## orthorhombic ordered Sn0.25Si0.25Ge0.5 in Amm2
DFT (r2SCAN) results
lattice constant a: 4.113 Å
lattice constant b: 8.268 Å
lattice constant c: 11.71 Å